DFT results

| Crystal | Space group | Case | Functional | Remark | Result |
|---|---|---|---|---|---|
| MgGeAs₂ | Pna2₁, no. 33 | - | r2SCAN meta-GGA | - | softest optical mode frequency at q = 0 (negative if unstable) 57.75 cm-1 |
| ScIr2In | Fm-3m | - | r2SCAN meta-GGA | - | bulk modulus 193 GPa |
| NaCaSeCl | R3m, no. 160 | - | r2SCAN meta-GGA | - | calculated band-gap energy 3.4 eV |
| Sr₂CdO₂Br₂ | C2/m, no. 12 | - | WC | without LO-TO splitting | maximum zone-center phonon frequency (no LO-TO splitting) 571 cm-1 |
| SrBi₂O₆ | P-31m, no. 162 | - | BLYP | doubtful | orientationally averaged electronic relative permittivity εr,∞ 4.777; orientationally averaged refractive index in the long-wavelength limit 2.186 |
| InAl₂P₂Sb | Cm, no. 8 | - | PET-OMAD-S (machine-learned potential) | - | average volume per atom 25 Å³/atom |
| NiAs-type ScTe | P6₃/mmc, no. 194 | +2% biaxial strain parallel to (11-20) | HSE06 hybrid DFT | - | DOS within ~0.2 eV of EF 0.545 states/eV per atom; ⟨vF⟩ 4.613 10⁵ m/s; ΔE vs. the undeformed cell 7.898 meV atom⁻¹; average of the two in-plane principal stresses (tension taken as positive) 2.394 GPa |
| ScMn₂Si₂ | I4/mmm, no. 139 | - | DFT (PBEsol) | - | calculated band-gap energy 0.0 eV |